First-principles data

## TaNbWRu (F$\bar{4}$3m, cubic), (110)-oriented surface, d$_{slab}$ = 6.7 Å
PET-MAD-S 1.6 (machine-learned potential) results
surface energy: 2.95 J/m2

## Sc$_2$ZrO (P6$_3$/mmc, hexagonal), (10$\bar{1}$0)-oriented surface, d$_{slab}$ = 8.2 Å
DFT (r2SCAN) results
surface energy: 1.71 J/m2

## IrCu3 (R-3m), (11-20) surface, 7.8 Å film
MACE-MPA-0 (machine-learned potential) results
surface energy: 1.82 J/m2

## Cs$_2$NbSeCl$_5$ (I4mm, tetragonal), (100)-oriented surface, d$_{slab}$ = 10.9 Å
DFT (r2SCAN) results
surface energy: 0.11 J/m2

## WPt$_3$ (P6$_3$/mmc, hexagonal), (0001)-oriented surface, d$_{slab}$ = 9.2 Å
DFT (PBEsol) results
surface energy: 2.02 J/m2

## IrPt (P4/nmm, tetragonal), (100)-oriented surface, d$_{slab}$ = 9.6 Å
DFT (PBEsol) results
surface energy: 2.83 J/m2

## ScZrRuGa (P4mm, tetragonal), (110)-oriented surface, d$_{slab}$ = 4.6 Å
hybrid DFT (HSE06) results
remark: doubtful: it includes the strain energy of another functional's geometry
surface energy: 1.75 J/m2

## MgGa$_2$GeN$_4$ (I$\bar{4}$2m, tetragonal), (100)-oriented surface, d$_{slab}$ = 11.4 Å
PET-OMat-S (machine-learned potential) results
surface energy: 2.85 J/m2

## Ba2ZnIn (Fm-3m), (110) surface, 8.7 Å film
DFT (r2SCAN) results
surface energy: 0.48 J/m2

## Hf$_2$B$_3$ (Cmcm, orthorhombic), (100)-oriented surface, d$_{slab}$ = 5.2 Å
hybrid DFT (HSE06) results
remark: doubtful: it includes the strain energy of another functional's geometry
surface energy: 3.76 J/m2

## Sc$_3$RhAl$_3$Si$_2$ (P$\bar{6}$2m, hexagonal), (10$\bar{1}$0)-oriented surface, d$_{slab}$ = 17.1 Å
DFT (PBEsol) results
surface energy: 1.66 J/m2

## Ag$_3$ZnAl$_6$ (P$\bar{3}$m1, trigonal), (10$\bar{1}$0)-oriented surface, d$_{slab}$ = 10.2 Å
hybrid DFT (HSE06) results
remark: doubtful: it includes the strain energy of another functional's geometry
surface energy: 0.84 J/m2